Calculated properties

With r2SCAN+rVV10, we obtain for the band of the Si-O stretch of OH bonded to Si (mixed with the motion of the slab's own bonds; one mode per cell) at the reacting site after the step O-H* + SiMe3Cl → O-SiMe2Cl* + CH4 on SiO2 (amorphous, surface OH: 4.1 nm⁻²) (slab model with a cell area of 1.5 nm²) (remark: not checked against measurements; one small patch, and a learned potential made the glass; the product may have lower forms; less sure, as it couples to atoms that were held) a surface-normal component of the infrared intensity per cell of 51 km/mol.
Calculations on the band of the bend of SiH bonded to three Si (the higher in wavenumber of 2 such; 2 modes per cell) at the reacting site after the step Si2H6(g) → SiH3* + SiH3* (at two bonded surface atoms (bare Ge and bare Ge)) on H-terminated Si(110) (apart from the reaction site) (slab model with a cell area of 1.3 nm²) with rev-vdW-DF2 (remark: not checked against measurements; the product may have lower forms) yield a surface-normal component of the infrared intensity per cell of 0.0 km/mol.